LiO3Ta in #161 (LiNbO3-type structure, in tension along [10-11], other stresses relaxed) was studied in r2SCAN (remark: past the first instability in r2SCAN), where its frequency of the softest non-translational phonon mode in a small supercell under 15% tensile strain (negative values denote imaginary modes) equals 2.22 THz and its frequency of the softest non-translational phonon mode in a small supercell under 17.5% tensile strain (negative values denote imaginary modes) equals 2.05 THz.

Within r2SCAN, LiNbO3 in #161 (LiNbO3-type structure, in tension along [2-1-10], other stresses relaxed) is found to have a frequency of the softest non-translational phonon mode in a small supercell under 7.5% tensile strain (negative values denote imaginary modes) of 3.10 THz.

InP in #216 (in shear on (111) along [11-2], other stresses relaxed) was studied in r2SCAN, where its minimum phonon frequency over q-points commensurate with a small supercell at a shear strain of 31.5% (excluding acoustic modes at Γ, imaginary given as negative) equals 0.93 THz.

TaN in P-6m2 (WC-type structure, in tension along [10-11], other stresses relaxed) was studied in r2SCAN, where its frequency of the softest non-translational phonon mode in a small supercell under 10% tensile strain (negative values denote imaginary modes) equals 3.05 THz.

Within r2SCAN, Si2Ti in #70 (C54 structure, axes b < a < c, in shear on (011) along [01-1], other stresses relaxed) (remark: past the first instability in r2SCAN) is found to have a minimum phonon frequency over q-points commensurate with a small supercell at a shear strain of 21% (excluding acoustic modes at Γ, imaginary given as negative) of -2.29 THz.

Al in #225 (in uniaxial strain normal to (110), lateral lattice held) was studied in r2SCAN, where its frequency of the softest non-translational phonon mode in a small supercell under 12% tensile strain (negative values denote imaginary modes) equals 1.56 THz and its frequency of the softest non-translational phonon mode in a small supercell under 15% tensile strain (negative values denote imaginary modes) equals 0.49 THz.

Within r2SCAN, RuAl in Pm-3m (in uniaxial strain normal to (110), lateral lattice held) (remark: run without spin, though a magnetic state lies lower at the highest stress; past the first instability in r2SCAN) is found to have a frequency of the softest non-translational phonon mode in a small supercell under 18% tensile strain (negative values denote imaginary modes) of -0.88 THz and a frequency of the softest non-translational phonon mode in a small supercell under 21% tensile strain (negative values denote imaginary modes) of -1.94 THz.

CoSi2 in #225 (fluorite-type structure, in uniaxial strain normal to (110), lateral lattice held) was studied in r2SCAN (remark: past the first instability in r2SCAN), where its frequency of the softest non-translational phonon mode in a small supercell under 15% tensile strain (negative values denote imaginary modes) equals 1.26 THz and its frequency of the softest non-translational phonon mode in a small supercell under 18% tensile strain (negative values denote imaginary modes) equals -0.80 THz.

Within r2SCAN, Ru in #194 (in uniaxial strain normal to (0001), lateral lattice held) (remark: past the first instability in r2SCAN) is found to have a frequency of the softest non-translational phonon mode in a small supercell under 9% tensile strain (negative values denote imaginary modes) of -2.46 THz and a frequency of the softest non-translational phonon mode in a small supercell under 15% tensile strain (negative values denote imaginary modes) of -4.64 THz.

Si2W in #139 (C11b structure, under a constant hydrostatic pressure of 4 GPa, in shear on (110) along [1-11], other stresses relaxed, stress and strain counted from the hydrostatic state) was studied in r2SCAN, where its minimum phonon frequency over q-points commensurate with a small supercell at a shear strain of 21% (excluding acoustic modes at Γ, imaginary given as negative) equals 0.58 THz.

Within r2SCAN, AsGa in #216 (in shear on (111) along [-1-12], other stresses relaxed) is found to have a minimum phonon frequency over q-points commensurate with a small supercell at a shear strain of 28% (excluding acoustic modes at Γ, imaginary given as negative) of 1.34 THz.

Al2O3 in #167 (corundum-type structure, in uniaxial strain normal to (0001), lateral lattice held) was studied in r2SCAN, where its frequency of the softest non-translational phonon mode in a small supercell under 12% tensile strain (negative values denote imaginary modes) equals 4.78 THz.

Mo in Im-3m (in shear on (110) along [1-11], other stresses relaxed) was studied in r2SCAN, where its minimum phonon frequency over q-points commensurate with a small supercell at a shear strain of 17.5% (excluding acoustic modes at Γ, imaginary given as negative) equals 3.01 THz.

Within r2SCAN, C in #227 (in shear on (111) along [1-10], other stresses relaxed) is found to have a minimum phonon frequency over q-points commensurate with a small supercell at a shear strain of 28% (excluding acoustic modes at Γ, imaginary given as negative) of 15.72 THz.

Within r2SCAN, OZn in #186 (wurtzite structure, in tension along [10-10], other stresses relaxed) is found to have a frequency of the softest non-translational phonon mode in a small supercell under 13.8% tensile strain (negative values denote imaginary modes) of 2.16 THz.

ZrB2 in P6/mmm (AlB2-type structure, in shear on (0001) along [2-1-10], other stresses relaxed) was studied in r2SCAN (remark: past the first instability in r2SCAN), where its minimum phonon frequency over q-points commensurate with a small supercell at a shear strain of 24.5% (excluding acoustic modes at Γ, imaginary given as negative) equals -2.77 THz.

Ni in #225 (in shear on (001) along [100], other stresses relaxed) was studied in PBEsol, where its minimum phonon frequency over q-points commensurate with a small supercell at a shear strain of 10.5% (excluding acoustic modes at Γ, imaginary given as negative) equals 2.30 THz.

Ir in #225 (in compression along [110], other stresses relaxed) was studied in r2SCAN, where its lowest normal-mode frequency of a small supercell at 8% compression strain (center-of-mass translations omitted, negative for an unstable mode) equals 2.11 THz and its lowest normal-mode frequency of a small supercell at 10% compression strain (center-of-mass translations omitted, negative for an unstable mode) equals 1.20 THz.

AlNi in #221 (under a constant hydrostatic pressure of 4 GPa, in tension along [111], other stresses relaxed, stress and strain counted from the hydrostatic state) was studied in r2SCAN (remark: past the first instability in r2SCAN), where its frequency of the softest non-translational phonon mode in a small supercell under 15% tensile strain (negative values denote imaginary modes) equals -1.08 THz, its frequency of the softest non-translational phonon mode in a small supercell under 17.5% tensile strain (negative values denote imaginary modes) equals -1.69 THz and its frequency of the softest non-translational phonon mode in a small supercell under 20% tensile strain (negative values denote imaginary modes) equals -1.98 THz.

Within r2SCAN, AlN in P63mc (wurtzite structure, in shear on (11-22) along [11-2-3], other stresses relaxed) is found to have a minimum phonon frequency over q-points commensurate with a small supercell at a shear strain of 12.2% (excluding acoustic modes at Γ, imaginary given as negative) of 5.98 THz.

Within r2SCAN, Ta in #229 (in tension along [210], other stresses relaxed) is found to have a frequency of the softest non-translational phonon mode in a small supercell under 17.5% tensile strain (negative values denote imaginary modes) of 0.82 THz.

Within r2SCAN, HfN in #225 (in tension along [100], other stresses relaxed) (remark: past the first instability in r2SCAN) is found to have a frequency of the softest non-translational phonon mode in a small supercell under 8.8% tensile strain (negative values denote imaginary modes) of -1.12 THz.

TiN in Fm-3m (in shear on (001) along [110], other stresses relaxed) was studied in r2SCAN, where its minimum phonon frequency over q-points commensurate with a small supercell at a shear strain of 24.5% (excluding acoustic modes at Γ, imaginary given as negative) equals 1.38 THz.

CSi in #186 (4H polytype, in uniaxial strain normal to (0001), lateral lattice held) was studied in r2SCAN, where its frequency of the softest non-translational phonon mode in a small supercell under 12% tensile strain (negative values denote imaginary modes) equals 5.57 THz.